Relaxed structures from a DFT study of an O vacancy near the interface of HfO2 on GaN(0001)

They can include metastable forms and reference structures, such as a clean host or a free molecule. Learned potentials proposed many of the starting structures, and made any amorphous part.

A reaction's end (Ga75H6Hf36N75O72, charge +2), relaxed in r2SCAN:
264
Lattice="11.4785 0 0 -0.4415 11.47 0 0.3635 -0.1144 23.3649" pbc="T T T"
N 6.718 0.418 0.092
N 8.934 2.594 0.054
N 5.78 3.363 0.065
N 2.559 3.977 0.106
N 10.975 4.721 0.127
N 4.889 6.372 0.099
N 1.83 7.024 0.144
N 10.249 7.872 0.09
N 0.992 10.254 0.099
N 0.571 1.59 0.151
N 6.998 8.632 0.196
N 4.161 9.338 0.205
N 8.011 5.632 0.259
N 9.327 10.925 0.327
N 3.663 0.975 0.357
Ga 4.372 4.558 0.718
Ga 0.553 8.433 0.706
Ga 8.812 9.077 0.726
Ga 8.481 0.84 0.793
Ga 10.721 2.907 0.8
Ga 7.545 3.784 0.781
Ga 1.254 5.26 0.808
Ga 9.835 6.105 0.824
Ga 5.839 10.076 0.843
Ga 2.795 10.59 0.761
Ga 5.388 1.617 0.881
Ga 2.244 2.198 0.893
Ga 6.634 6.854 0.94
Ga 3.552 7.598 0.894
Ga -0.338 11.387 0.981
N 4.447 4.564 2.714
N 0.516 8.387 2.704
N 8.885 9.129 2.723
N 8.471 0.757 2.757
N 5.38 1.534 2.809
N 2.269 2.251 2.827
N 10.678 2.996 2.775
N 7.579 3.808 2.751
N 1.358 5.309 2.765
N 9.781 6.093 2.776
N 6.668 6.846 2.843
N 3.582 7.61 2.817
N 5.828 9.968 2.796
N 2.733 10.66 2.753
N -0.371 11.413 2.877
Ga 6.715 0.264 3.431
Ga 3.61 0.971 3.407
Ga 8.906 2.53 3.411
Ga 5.801 3.328 3.398
Ga 2.7 4.051 3.404
Ga 11.085 4.792 3.412
Ga 8.024 5.58 3.429
Ga 4.892 6.323 3.428
Ga 1.799 7.098 3.399
Ga 10.228 7.886 3.38
Ga 7.133 8.656 3.408
Ga 4.06 9.41 3.402
Ga 0.985 10.135 3.421
Ga 9.313 10.906 3.41
Ga 0.505 1.745 3.461
N 6.711 0.228 5.378
N 3.61 0.981 5.361
N 0.504 1.754 5.406
N 8.908 2.519 5.381
N 5.816 3.301 5.356
N 2.715 4.053 5.369
N 11.097 4.804 5.381
N 8.021 5.58 5.385
N 4.919 6.34 5.377
N 1.821 7.099 5.365
N 10.224 7.872 5.354
N 7.138 8.633 5.367
N 4.054 9.392 5.362
N 0.961 10.15 5.378
N 9.333 10.917 5.369
Ga 8.472 0.73 6.013
Ga 5.38 1.504 5.969
Ga 2.284 2.257 5.984
Ga 10.667 3.031 6.036
Ga 7.583 3.794 6.004
Ga 4.485 4.56 5.996
Ga 1.384 5.32 6.007
Ga 9.787 6.094 6.012
Ga 6.687 6.856 6.007
Ga 3.59 7.614 5.995
Ga 0.503 8.37 6.009
Ga 8.899 9.136 6.01
Ga 5.816 9.906 5.994
Ga 2.732 10.664 5.99
Ga 11.104 11.427 5.992
N 5.397 1.487 7.918
N 2.291 2.253 7.94
N 4.503 4.553 7.948
N 2.733 10.665 7.944
N 11.552 -0.027 7.956
N 8.48 0.716 7.981
N 10.68 3.033 8.03
N 7.599 3.784 7.971
N 1.388 5.317 7.986
N 9.786 6.088 7.988
N 6.687 6.854 7.977
N 3.59 7.607 7.965
N 0.499 8.37 7.973
N 8.9 9.14 7.971
N 5.815 9.892 7.95
Ga 3.635 0.985 8.536
Ga 2.74 4.034 8.544
Ga 6.697 0.199 8.565
Ga 0.545 1.738 8.594
Ga 8.904 2.494 8.593
Ga 5.821 3.26 8.552
Ga 11.104 4.835 8.64
Ga 8.013 5.581 8.596
Ga 4.917 6.339 8.597
Ga 1.828 7.108 8.6
Ga 10.208 7.875 8.632
Ga 7.14 8.64 8.623
Ga 4.053 9.392 8.581
Ga 0.959 10.167 8.551
Ga 9.367 10.906 8.616
N 6.71 0.174 10.521
N 3.67 0.99 10.472
N 5.839 3.237 10.497
N 2.774 4.019 10.488
N 4.039 9.397 10.548
N 0.961 10.18 10.492
N 0.58 1.751 10.605
N 8.913 2.465 10.62
N 7.996 5.57 10.562
N 4.89 6.335 10.577
N 1.806 7.102 10.597
N 10.201 7.883 10.594
N 7.133 8.649 10.587
N 9.395 10.906 10.585
N 11.111 4.838 10.691
Ga 8.455 0.624 11.11
Ga 2.402 2.251 11.122
Ga 10.698 3.012 11.08
Ga 7.565 3.779 11.093
Ga 4.529 4.51 11.128
Ga 1.486 5.267 11.132
Ga 0.48 8.438 11.113
Ga 2.723 10.701 11.083
Ga 5.422 1.465 11.167
Ga 6.677 6.875 11.159
Ga 3.575 7.639 11.181
Ga 5.783 9.902 11.219
Ga 11.151 11.411 11.222
Ga 9.717 6.138 11.292
Ga 8.89 9.141 11.344
H 10.638 2.797 12.805
O 2.073 5.252 12.948
H 8.831 9.279 12.895
O 2.523 11.024 12.875
O 5.477 1.209 12.985
O 2.581 2.349 13.027
O 7.567 3.673 13.003
O 4.766 4.181 12.968
O 6.402 6.866 13.009
O 0.634 8.627 12.996
O 0.323 0.056 13.091
O 8.332 0.53 13.067
O 9.302 6.387 13.058
O 3.384 7.877 13.075
O 5.666 9.867 13.105
Hf 8.772 2.31 13.877
Hf 1.542 7.033 13.869
Hf 0.794 1.825 13.978
Hf 6.363 5.065 14.077
Hf 3.969 0.831 14.153
Hf 5.105 7.998 14.198
Hf 1.271 10.153 14.339
H 10.443 4.216 14.378
Hf 3.307 4.318 14.375
Hf 6.806 10.94 14.502
O 4.672 6.05 14.633
O 11.433 5.993 14.666
O 9.555 4.098 14.752
Hf 9.443 6.394 14.991
O 6.815 8.933 15.014
O 1.388 3.462 15.083
O 1.882 0.789 15.161
O 10.486 1.747 15.162
O 3.134 10.496 15.177
O 2.399 5.925 15.425
O 5.673 0.424 15.545
O 7.845 2.008 15.53
O 3.92 2.49 15.478
O 7.518 6.059 15.517
O 1.49 8.293 15.46
O 5.921 4.074 15.778
O -0.133 10.174 15.784
O 8.479 10.81 15.807
O 4.288 8.411 16.128
O 9.677 8.047 16.195
Hf 0.68 4.963 16.327
Hf 10.708 0.183 16.627
Hf 7.852 8.985 16.724
Hf 5.957 2.255 16.762
O 9.895 5.299 16.815
Hf 9.332 3.143 16.865
Hf 4.216 10.414 16.892
Hf 2.97 7.157 16.99
Hf 2.516 2.196 17.106
Hf 0.006 8.624 17.218
O 6.224 10.175 17.185
O 2.43 4.328 17.303
O 4.639 5.894 17.306
Hf 6.66 5.485 17.428
O 0.803 1.209 17.513
O 11.335 3.598 17.539
O 0.684 6.615 17.487
O 7.528 3.508 17.574
O 3.552 0.524 17.737
O 6.958 7.516 17.827
O 9.753 1.493 17.939
O 2.025 8.932 17.873
O 4.413 2.838 18.126
O 10.575 10.242 18.158
O 6.126 0.937 18.364
O 8.182 9.624 18.707
Hf 3.801 4.763 18.799
Hf 10.328 5.66 18.826
O 8.367 5.809 18.843
O 4.406 9.874 18.878
O 3.032 6.733 19.041
O 10.41 7.698 19.07
Hf 11.502 2.295 19.18
O 5.834 4.862 19.241
Hf 6.373 10.6 19.224
O 2.058 2.76 19.283
O 10.062 3.756 19.608
Hf 4.335 1.131 19.689
Hf 7.893 7.61 19.729
Hf 2.838 8.934 19.736
Hf 9.641 10.503 19.972
O 11.407 0.58 20.266
O 6.416 8.914 20.432
O 2.369 10.735 20.396
O 8.369 0.202 20.455
O 5.549 2.512 20.704
O 5.724 0.072 20.788
O 1.344 5.134 20.759
O 1.341 7.905 20.85
O 3.88 4.709 20.944
O 10.048 5.933 21.035
O 9.033 8.75 21.001
O 3.993 7.913 21.107
Hf 6.133 4.434 21.166
O 6.882 6.468 21.169
O 11.163 9.886 21.236
O 2.946 1.53 21.294
O 11.634 2.856 21.27
O 7.923 3.454 21.256
Hf 10.833 7.841 21.314
Hf 7.11 1.389 21.544
Hf 2.097 3.367 21.462
Hf 2.624 6.446 21.453
Hf 1.432 -0.036 21.625
Hf 9.976 3.953 21.66
Hf 5.764 8.026 22.082
H 8.265 5.758 22.634
H 3.998 0.965 22.705
H 9.783 10.817 22.679

A reaction's end (Ga75H6Hf36N75O72, charge +2), relaxed in r2SCAN:
264
Lattice="11.4785 0 0 -0.4415 11.47 0 0.3635 -0.1144 23.3649" pbc="T T T"
N 8.959 2.631 0.046
N 5.788 3.4 0.048
N 6.722 0.44 0.07
N 0.573 1.625 0.139
N 2.555 3.995 0.118
N 10.999 4.736 0.108
N 10.242 7.897 0.143
N 0.984 10.272 0.107
N 4.876 6.415 0.159
N 1.825 7.034 0.178
N 7.002 8.66 0.213
N 4.155 9.365 0.23
N 8.017 5.658 0.26
N 9.324 10.952 0.333
N 3.67 0.997 0.367
Ga 4.382 4.587 0.714
Ga 0.557 8.453 0.737
Ga 8.483 0.876 0.777
Ga 10.729 2.938 0.805
Ga 7.555 3.807 0.764
Ga 1.259 5.272 0.836
Ga 9.843 6.107 0.823
Ga 8.807 9.109 0.762
Ga 2.789 10.618 0.77
Ga 5.399 1.649 0.858
Ga 2.246 2.211 0.905
Ga 3.545 7.624 0.934
Ga 5.841 10.108 0.854
Ga 6.639 6.876 0.954
Ga -0.341 11.418 0.98
N 8.474 0.783 2.749
N 7.585 3.826 2.743
N 4.452 4.582 2.716
N 0.518 8.409 2.724
N 8.885 9.153 2.744
N 5.387 1.555 2.794
N 2.271 2.268 2.836
N 10.684 3.017 2.782
N 1.361 5.326 2.786
N 9.788 6.106 2.778
N 3.581 7.635 2.847
N 5.831 9.991 2.803
N 2.731 10.68 2.762
N 6.675 6.868 2.855
N -0.368 11.438 2.879
Ga 6.719 0.29 3.428
Ga 3.621 0.99 3.405
Ga 8.909 2.55 3.411
Ga 5.808 3.345 3.391
Ga 2.71 4.067 3.409
Ga 11.087 4.808 3.427
Ga 8.027 5.596 3.428
Ga 4.898 6.34 3.433
Ga 1.799 7.118 3.416
Ga 10.227 7.903 3.386
Ga 7.133 8.678 3.424
Ga 4.062 9.437 3.413
Ga 0.985 10.159 3.432
Ga 9.314 10.933 3.414
Ga 0.507 1.766 3.471
N 6.717 0.247 5.373
N 3.62 0.995 5.36
N 0.507 1.77 5.422
N 8.916 2.535 5.388
N 5.823 3.314 5.351
N 2.724 4.067 5.371
N 11.1 4.82 5.398
N 8.023 5.596 5.383
N 4.925 6.355 5.381
N 1.822 7.118 5.375
N 10.224 7.889 5.357
N 7.141 8.653 5.379
N 4.06 9.413 5.369
N 0.962 10.166 5.388
N 9.336 10.935 5.373
Ga 8.473 0.742 6.014
Ga 5.39 1.518 5.974
Ga 2.297 2.27 5.979
Ga 10.67 3.047 6.047
Ga 7.585 3.812 6.001
Ga 4.497 4.573 5.995
Ga 1.395 5.335 6.003
Ga 9.783 6.115 6.011
Ga 6.692 6.873 6.013
Ga 3.596 7.633 5.994
Ga 0.5 8.384 6.019
Ga 8.902 9.155 6.022
Ga 5.821 9.929 6.004
Ga 2.736 10.68 5.995
Ga 11.103 11.438 6
N 5.41 1.495 7.92
N 2.307 2.26 7.936
N 4.516 4.562 7.943
N 2.734 10.673 7.944
N 11.549 -0.023 7.966
N 8.482 0.723 7.978
N 7.601 3.8 7.965
N 1.406 5.33 7.974
N 9.777 6.11 7.982
N 6.696 6.868 7.981
N 3.596 7.623 7.958
N 0.491 8.372 7.981
N 8.907 9.157 7.985
N 5.82 9.914 7.956
N 10.688 3.049 8.077
Ga 3.653 0.988 8.539
Ga 2.755 4.045 8.537
Ga 6.707 0.212 8.598
Ga 0.576 1.729 8.566
Ga 8.877 2.495 8.577
Ga 5.829 3.268 8.56
Ga 11.119 4.896 8.608
Ga 8.014 5.591 8.611
Ga 4.92 6.353 8.589
Ga 1.84 7.122 8.597
Ga 7.141 8.661 8.631
Ga 4.062 9.403 8.586
Ga 0.963 10.166 8.553
Ga 9.359 10.922 8.646
Ga 10.199 7.883 8.658
N 6.732 0.196 10.549
N 3.681 0.987 10.467
N 5.86 3.237 10.497
N 2.795 4.021 10.472
N 4.047 9.401 10.543
N 0.958 10.171 10.486
N 0.594 1.762 10.633
N 8.925 2.471 10.62
N 7.992 5.571 10.572
N 4.889 6.347 10.557
N 1.812 7.101 10.58
N 10.185 7.862 10.629
N 7.132 8.673 10.585
N 9.386 10.923 10.611
Ga 10.706 3.048 10.748
N 11.125 4.88 10.667
Ga 2.437 2.26 11.125
Ga 7.58 3.773 11.136
Ga 4.554 4.523 11.113
Ga 1.516 5.268 11.127
Ga 6.67 6.897 11.133
Ga 0.478 8.421 11.109
Ga 2.726 10.696 11.073
Ga 8.463 0.647 11.229
Ga 5.429 1.473 11.194
Ga 3.574 7.646 11.181
Ga 5.784 9.926 11.249
Ga 11.151 11.401 11.218
Ga 9.687 6.126 11.364
Ga 8.883 9.15 11.361
O 4.847 4.219 12.933
O 2.11 5.213 12.936
H 8.843 9.236 12.912
O 2.53 10.976 12.862
O 5.442 1.227 13.006
O 2.632 2.34 13.006
O 7.629 3.66 13.016
O 6.402 6.917 12.972
O 0.607 8.558 12.982
O 0.379 0.04 13.058
O 8.327 0.604 13.135
H 10.942 3.594 13.067
O 3.352 7.848 13.065
O 5.625 9.91 13.115
O 9.226 6.143 13.159
H 11.168 4.158 13.539
Hf 1.532 6.967 13.869
Hf 0.85 1.816 13.961
Hf 6.468 5.124 14.025
Hf 3.95 0.759 14.162
Hf 8.683 2.369 14.215
Hf 5.088 8.022 14.178
Hf 1.217 10.108 14.293
Hf 3.426 4.312 14.375
O 11.437 5.844 14.619
O 4.728 6.048 14.609
Hf 6.788 11.01 14.58
O 10.507 1.642 14.936
O 6.768 8.948 14.99
O 1.907 0.783 15.136
O 1.537 3.392 15.133
Hf 9.45 6.132 15.114
O 3.028 10.39 15.166
O 9.123 3.984 15.34
O 2.425 5.875 15.404
O 7.567 1.61 15.549
O 3.963 2.47 15.496
O 1.409 8.235 15.45
O 5.5 0.297 15.559
O 7.456 6.201 15.57
O 5.948 4.048 15.664
O 11.308 10.194 15.737
O 8.465 10.703 15.842
O 4.258 8.349 16.099
O 9.681 7.922 16.232
Hf 0.708 4.881 16.324
Hf 10.624 0.209 16.564
Hf 5.837 2.199 16.722
Hf 7.803 8.843 16.67
Hf 4.12 10.333 16.877
O 10.157 5.348 17.011
Hf 2.911 7.136 16.977
Hf 2.432 2.2 17.065
O 4.495 5.768 17.243
Hf 0 8.651 17.16
O 6.164 10.109 17.161
Hf 6.44 5.448 17.322
Hf 9.283 3.421 17.413
O 11.504 3.355 17.382
O 2.375 4.333 17.413
O 0.818 1.03 17.512
O 0.79 6.612 17.466
O 7.323 3.517 17.634
O 3.565 0.553 17.669
O 6.812 7.429 17.839
O 2.056 8.976 17.828
O 9.727 1.513 17.915
O 4.399 2.89 18.144
O 10.47 10.252 18.08
O 6.088 0.92 18.35
O 8.108 9.502 18.676
Hf 3.684 4.775 18.893
Hf 10.624 5.901 18.939
O 8.633 5.96 18.918
O 4.362 9.859 18.891
O 3.111 6.816 19.032
Hf 11.558 2.194 19.114
O 10.768 7.878 19.11
Hf 6.321 10.567 19.171
O 2.134 2.535 19.253
O 5.79 5.006 19.255
O 10.104 3.773 19.415
Hf 4.302 1.199 19.595
Hf 7.705 7.553 19.712
Hf 2.812 8.903 19.721
Hf 9.604 10.405 19.903
O 11.336 0.545 20.264
O 8.349 0.13 20.396
O 1.639 5.032 20.417
O 2.256 10.687 20.375
O 6.333 8.948 20.485
O 5.575 2.521 20.641
O 5.68 0.087 20.75
O 1.35 7.832 20.921
O 9.012 8.599 20.896
Hf 6.141 4.418 21.128
O 3.971 4.668 21.054
O 10.338 5.882 21.063
O 11.656 2.906 21.18
O 7.973 3.425 21.188
O 6.849 6.46 21.243
O 3.964 7.887 21.163
O 2.956 1.509 21.333
O 11.076 9.896 21.301
Hf 10.842 7.887 21.396
Hf 7.089 1.329 21.47
Hf 2.141 3.323 21.485
Hf 2.66 6.433 21.504
Hf 1.391 -0.044 21.613
Hf 9.987 3.922 21.59
Hf 5.742 8.054 22.138
H 8.251 5.782 22.637
H 3.986 0.974 22.713
H 9.781 10.829 22.686

A reaction's end (Ga75H6Hf36N75O72, charge +2), relaxed in r2SCAN:
264
Lattice="11.4785 0 0 -0.4415 11.47 0 0.3635 -0.1144 23.3649" pbc="T T T"
N 8.937 2.608 0.044
N 6.716 0.428 0.076
N 0.573 1.607 0.136
N 5.779 3.389 0.057
N 2.554 3.989 0.105
N 10.974 4.726 0.108
N 4.881 6.392 0.116
N 10.247 7.881 0.101
N 0.993 10.262 0.102
N 1.825 7.032 0.152
N 6.998 8.646 0.204
N 4.157 9.352 0.213
N 8.006 5.646 0.259
N 9.325 10.936 0.321
N 3.664 0.987 0.356
Ga 4.368 4.576 0.72
Ga 0.551 8.442 0.716
Ga 8.812 9.088 0.733
Ga 8.48 0.853 0.783
Ga 10.719 2.92 0.793
Ga 7.547 3.797 0.773
Ga 1.248 5.267 0.809
Ga 9.832 6.107 0.817
Ga 5.838 10.09 0.848
Ga 2.793 10.604 0.767
Ga 5.39 1.636 0.864
Ga 2.242 2.208 0.893
Ga 6.631 6.866 0.944
Ga 3.546 7.611 0.906
Ga -0.341 11.402 0.972
N 8.466 0.766 2.748
N 7.573 3.817 2.745
N 4.44 4.574 2.716
N 0.51 8.396 2.711
N 8.88 9.138 2.727
N 5.376 1.544 2.796
N 2.263 2.259 2.825
N 10.673 3.004 2.769
N 1.351 5.317 2.765
N 9.776 6.098 2.771
N 6.662 6.856 2.847
N 3.574 7.621 2.825
N 5.822 9.978 2.797
N 2.726 10.669 2.757
N -0.376 11.423 2.87
Ga 6.709 0.276 3.426
Ga 3.607 0.981 3.404
Ga 8.9 2.538 3.405
Ga 5.796 3.336 3.393
Ga 2.693 4.059 3.404
Ga 11.078 4.799 3.412
Ga 8.019 5.588 3.427
Ga 4.887 6.333 3.431
Ga 1.792 7.105 3.404
Ga 10.22 7.891 3.38
Ga 7.127 8.666 3.412
Ga 4.054 9.42 3.407
Ga 0.977 10.145 3.423
Ga 9.308 10.916 3.408
Ga 0.498 1.753 3.459
N 6.7 0.235 5.372
N 3.601 0.986 5.359
N 0.494 1.758 5.405
N 8.9 2.525 5.374
N 5.807 3.306 5.352
N 2.705 4.059 5.368
N 11.089 4.81 5.38
N 8.012 5.586 5.384
N 4.91 6.348 5.38
N 1.812 7.103 5.369
N 10.214 7.874 5.354
N 7.127 8.641 5.37
N 4.046 9.398 5.365
N 0.95 10.154 5.383
N 9.323 10.922 5.369
Ga 8.459 0.737 6.007
Ga 5.372 1.508 5.969
Ga 2.275 2.262 5.98
Ga 10.656 3.037 6.034
Ga 7.574 3.799 6
Ga 4.476 4.566 5.992
Ga 1.374 5.324 6.01
Ga 9.778 6.096 6.014
Ga 6.678 6.863 6.009
Ga 3.58 7.622 6
Ga 0.49 8.371 6.011
Ga 8.889 9.139 6.011
Ga 5.807 9.915 5.999
Ga 2.723 10.669 5.989
Ga 11.093 11.432 5.994
N 5.382 1.487 7.916
N 2.278 2.256 7.937
N 4.491 4.559 7.941
N 2.719 10.662 7.942
N 11.535 -0.026 7.964
N 8.46 0.722 7.97
N 10.668 3.037 8.025
N 7.588 3.785 7.964
N 1.377 5.317 7.989
N 9.776 6.085 7.99
N 6.676 6.861 7.979
N 3.577 7.616 7.971
N 0.482 8.362 7.976
N 8.888 9.135 7.975
N 5.802 9.901 7.957
Ga 3.62 0.983 8.53
Ga 5.808 3.264 8.541
Ga 2.732 4.037 8.542
Ga 0.947 10.156 8.537
Ga 6.686 0.206 8.581
Ga 0.53 1.748 8.582
Ga 8.892 2.494 8.595
Ga 8 5.581 8.595
Ga 4.904 6.343 8.594
Ga 1.818 7.105 8.608
Ga 10.193 7.866 8.643
Ga 7.123 8.649 8.631
Ga 4.043 9.398 8.596
Ga 9.333 10.91 8.602
Ga 11.094 4.834 8.65
N 6.697 0.187 10.538
N 3.645 0.979 10.461
N 5.821 3.24 10.479
N 2.77 4.015 10.485
N 0.938 10.16 10.485
N 0.562 1.752 10.612
N 8.903 2.464 10.603
N 7.977 5.567 10.556
N 4.876 6.342 10.569
N 1.797 7.095 10.606
N 10.182 7.858 10.614
N 7.113 8.666 10.597
N 4.027 9.407 10.567
N 9.35 10.908 10.572
N 11.107 4.831 10.701
Ga 2.392 2.249 11.113
Ga 10.671 3.013 11.11
Ga 7.548 3.768 11.084
Ga 4.527 4.517 11.126
Ga 1.486 5.256 11.146
Ga 6.662 6.881 11.142
Ga 0.464 8.416 11.129
Ga 2.698 10.698 11.09
Ga 11.118 11.411 11.089
Ga 8.431 0.645 11.168
Ga 5.394 1.475 11.153
Ga 3.567 7.642 11.192
Ga 9.692 6.108 11.319
Ga 8.873 9.134 11.333
Ga 5.77 9.927 11.271
H 10.609 2.82 12.828
H 8.901 9.269 12.889
O 2.348 11.062 12.859
O 5.369 1.243 12.962
O 2.547 2.344 13.008
O 7.545 3.655 12.97
O 4.821 4.223 12.956
O 2.12 5.227 12.957
O 6.409 6.908 12.988
O 0.625 8.587 13.011
O 11.545 -0.009 13.07
O 8.374 0.543 13.116
O 9.24 6.212 13.101
O 3.383 7.886 13.082
O 5.645 9.93 13.148
H 10.213 11.179 13.344
Hf 1.557 6.984 13.869
Hf 0.789 1.96 14.027
Hf 8.734 2.387 14.006
Hf 3.907 0.826 14.148
Hf 6.455 5.118 14.065
Hf 5.129 8.042 14.188
Hf 3.429 4.349 14.403
Hf 1.291 10.07 14.38
O 4.722 6.063 14.624
Hf 6.846 11.015 14.645
O 11.463 5.961 14.68
Hf 9.469 6.162 15.031
O 6.836 8.951 14.988
O 1.798 0.738 15.082
O 1.476 3.435 15.129
O 9.19 4.03 15.056
O 3.115 10.457 15.149
O 10.493 1.721 15.155
O 2.435 5.904 15.427
O 5.56 0.417 15.541
O 7.726 1.718 15.534
O 3.908 2.485 15.491
O 1.524 8.252 15.47
O 7.479 6.202 15.576
O 5.944 4.061 15.71
O 11.322 10.11 15.755
O 8.561 10.714 15.82
O 4.306 8.406 16.119
O 9.699 7.913 16.244
Hf 0.708 4.942 16.349
Hf 10.745 0.163 16.638
Hf 5.932 2.238 16.725
Hf 7.869 8.862 16.674
O 10.041 5.251 16.924
Hf 4.213 10.408 16.869
Hf 9.368 3.183 16.983
Hf 2.985 7.154 16.988
O 6.258 10.215 17.092
Hf 2.493 2.229 17.151
Hf 0.006 8.584 17.217
O 4.646 5.862 17.288
O 11.475 3.415 17.422
O 2.446 4.362 17.356
Hf 6.648 5.491 17.42
O 0.741 6.598 17.507
O 0.87 1.083 17.551
O 7.502 3.51 17.552
O 3.573 0.537 17.718
O 6.866 7.53 17.874
O 2.048 8.931 17.862
O 9.786 1.424 17.965
O 4.418 2.853 18.139
O 10.591 10.21 18.15
O 6.132 0.94 18.35
O 8.18 9.581 18.671
Hf 3.822 4.779 18.823
O 8.42 5.886 18.818
O 4.441 9.844 18.84
Hf 10.384 5.746 18.888
O 3.084 6.756 19.044
O 10.549 7.752 19.108
Hf 11.515 2.24 19.156
Hf 6.388 10.599 19.16
O 2.078 2.703 19.276
O 5.858 4.889 19.259
O 10.087 3.758 19.488
Hf 4.341 1.147 19.664
Hf 7.823 7.625 19.742
Hf 2.862 8.928 19.72
Hf 9.649 10.473 19.943
O 11.411 0.557 20.281
O 8.378 0.177 20.422
O 2.381 10.728 20.382
O 6.402 8.957 20.46
O 5.731 0.067 20.748
O 5.562 2.51 20.698
O 1.399 5.123 20.706
O 1.366 7.902 20.864
O 3.909 4.699 20.968
O 10.095 5.915 21.041
O 9.036 8.724 20.976
O 3.999 7.912 21.119
O 11.626 2.866 21.225
O 7.944 3.44 21.224
Hf 6.138 4.422 21.179
O 6.868 6.477 21.191
O 2.955 1.53 21.299
Hf 10.855 7.859 21.33
O 11.159 9.881 21.253
Hf 7.116 1.356 21.507
Hf 2.098 3.36 21.466
Hf 2.642 6.449 21.469
Hf 1.449 -0.049 21.617
Hf 9.973 3.933 21.615
Hf 5.757 8.049 22.101
H 8.263 5.771 22.633
H 3.989 0.974 22.703
H 9.782 10.825 22.674
